DFT results

amorphous InGaZnO4 with 6.9 OH per nm², band of the Si-O stretch of O bonded to Ga and Si (one mode per cell) at the reacting site after the step O-H* + Si2Cl6 → O-Si(SiCl3)Cl2* + HCl (SiCl3 = trichlorosilyl), 1.2 nm² cell / r²SCAN+rVV10 (remark: not checked against measurements; one small patch, and a learned potential made the glass; the product may have lower forms) / IR intensity per cell with the field normal to the surface: 35 km/mol
α-cristobalite SiO2(101) with 4.9 single silanols per nm², band of the antisymmetric O-H stretch of hydrogen-bonded OH2 bonded to La (one mode per cell) at the reacting site before the step La-O-H* + HfCl4 → La-O-HfCl3* + HCl (earlier: LaCp3 binds at O-H and loses Cp as CpH, then H2O replaces the grafted group's Cp with OH, releasing CpH (twice)), 1.6 nm² cell / rev-vdW-DF2 (remark: not checked against measurements; other bonds also changed, which the equation doesn't show) / IR intensity per cell with the field normal to the surface: 5.0 km/mol
β-Si₃N₄(0001) with 6.0 NH₂/nm² and 6.0 NH/nm², band of the bend of NH bonded to two Si (mixed with the antisymmetric Si-N stretch of NH bonded to two Si; the 2nd highest in wavenumber of 3 such; one mode per cell) at the reacting site before the step N-HfCl3* + NH3 → N-HfCl2(NH2)* + HCl (earlier: HfCl4 binds at N-H and loses Cl as HCl), simulation cell of 1.5 nm² / DFT-PBEsol (remark: not checked against measurements) / IR intensity per cell with the field normal to the surface: 6.6 km/mol
otherwise H-covered Si(110), band of the antisymmetric deformation of GeH3 bonded to Ge (2 modes per cell) at the reacting site after the step Ge2H6(g) → Ge2H5* + H* (at two bonded surface atoms (bare Si and bare Si)), 1.3 nm² cell / DFT-PBEsol (remark: not checked against measurements; the product may have lower forms; rough, from few k-points) / IIR per cell (in-plane, x + y): 46 km/mol